Calculated properties

[r²SCAN+rVV10] P6/mmm BaAg5(0001) on Imma BaAg2(011): W_sep = 1.35 J m-2, shortest film–substrate distance = 2.69 Å, contact potential difference Φ(BaAg5) − Φ(BaAg2) = 1.92 eV
[r²SCAN+rVV10] delafossite PtCoO2 (0001) with an orthorhombic ZrGe2 (021) overlayer: W_sep = 4.78 J m-2, shortest film–substrate distance = 2.28 Å, contact potential difference Φ(ZrGe2) − Φ(PtCoO2) = -0.577 eV
[r²SCAN+rVV10] orthorhombic PdP2O6 (210) with a cubic SrCl2 (111) overlayer: W_sep = 1.16 J m-2, shortest film–substrate distance = 2.26 Å, interface dipole = -1.36 eV
[r²SCAN+rVV10] Ruddlesden-Popper Ba2ZrS4 (001) with a tetragonal ZrAl3 (001) overlayer (remark: this method failed a lab check: work of separation): W_sep = 1.05 J m-2
[r²SCAN+rVV10] F-43m ZnSe(110) on Fm-3m K2O(110), fit 3: W_sep = 0.869 J m-2, shortest film–substrate distance = 1.84 Å, interface dipole = 2.67 eV
[r²SCAN+rVV10] ZrSi2-type HfGe2 (010) with a γ′-Cu3Al (001) overlayer: W_sep = 2.74 J m-2, shortest film–substrate distance = 2.48 Å, contact potential difference Φ(Cu3Al) − Φ(HfGe2) = 0.952 eV
[r²SCAN+rVV10] R-3m Sb2Te2Se(0001) on P21 HfZrO4(001) [ferroelectric hafnia (100)]: W_sep = 0.338 J m-2, shortest film–substrate distance = 3.22 Å, interface dipole = -0.399 eV
[r²SCAN+rVV10] P-3m1 Li2CeN2(10-11) on Pnma SrY2O4(100), fit 2: W_sep = 0.997 J m-2, shortest film–substrate distance = 1.93 Å, interface dipole = 0.468 eV
[r²SCAN+rVV10] cubic AlAs (110) with a cementite-type Cr3C (010) overlayer (remark: this method failed a lab check: work of separation): W_sep = 3.26 J m-2
[r²SCAN+rVV10] Au (001)/TiN (001): W_sep = 1.74 J m-2, effective work of adhesion min(W_sep, 2γ_metal) = 1.74 J m-2, Young's contact angle = 75.5 °, equilibrium interfacial distance d_0 = 2.63 Å
[r²SCAN+rVV10] hexagonal WSe2 (0001) with an orthorhombic TiSi (110) overlayer (remark: this method failed a lab check: work of separation): W_sep = 0.582 J m-2
[r²SCAN+rVV10] orthorhombic AlTaO4 (001) with an orthorhombic BeSiN2 (100) overlayer, lattice match 3: W_sep = 2.74 J m-2, shortest film–substrate distance = 1.66 Å, interface dipole = -0.266 eV
[r²SCAN+rVV10] Im-3m Nb(110) on R-3c Ni3C(01-12): W_sep = 4.52 J m-2, shortest film–substrate distance = 2.36 Å, contact potential difference Φ(Nb) − Φ(Ni3C) = 0.108 eV
[r²SCAN+rVV10] TiO2 (100) (P4_2/mnm) with a SiC (100) (F-43m) overlayer, lattice match 2: W_sep = 2.58 J m-2, shortest film–substrate distance = 1.29 Å, interface dipole = 0.469 eV
[r²SCAN+rVV10] rock-salt MgO (100) with a hexagonal LaBr3 (10-11) overlayer: W_sep = 0.201 J m-2, shortest film–substrate distance = 3.05 Å, interface dipole = 0.0262 eV
[r²SCAN+rVV10] tetragonal AgAlSe2 (101) with a tetragonal CdZnTe2 (112) [zincblende (110)] overlayer: W_sep = 0.514 J m-2, shortest film–substrate distance = 2.46 Å, interface dipole = -0.268 eV
[r²SCAN+rVV10] Pm-3m ScAl3(100) on Cc Cu2SiSe3(010) (remark: this method failed a lab check: work of separation): W_sep = 1.44 J m-2
[r²SCAN+rVV10] cubic InP (111)B with a rhombohedral MoS2 (0001) overlayer: W_sep = 0.346 J m-2, shortest film–substrate distance = 2.63 Å, interface dipole = -0.244 eV
[r²SCAN+rVV10] zircon-type ZrSiO4 (100) with a trigonal TiS2 (0001) overlayer: W_sep = 0.391 J m-2, shortest film–substrate distance = 2.87 Å, interface dipole = -0.186 eV
[r²SCAN+rVV10] Ir (001)/Li3PO4 (110) (remark: this method failed a lab check: a work of adhesion's change between two substrates): W_sep = 0.720 J m-2, effective work of adhesion min(W_sep, 2γ_metal) = 0.723 J m-2, Young's contact angle = 143 °
[r²SCAN+rVV10] trigonal Te (10-10) with a monoclinic ZnWO4 (110) overlayer: W_sep = 0.307 J m-2, shortest film–substrate distance = 2.73 Å, interface dipole = 1.01 eV
[r²SCAN+rVV10] cubic Bi4Si3O12 (100) with a face-centered cubic Ag (100) overlayer, lattice match 4 (remark: this method failed a lab check: work of separation): W_sep = 0.626 J m-2
[r²SCAN+rVV10] Pm-3m MgAu(110) on Fm-3m CaO(100) (remark: this method failed a lab check: work of separation): W_sep = 0.722 J m-2
[r²SCAN+rVV10] pyroxene-type BiGaO3 (100) with an orthorhombic Ca2Sn (100) overlayer: W_sep = 1.63 J m-2, shortest film–substrate distance = 2.17 Å, interface dipole = -0.485 eV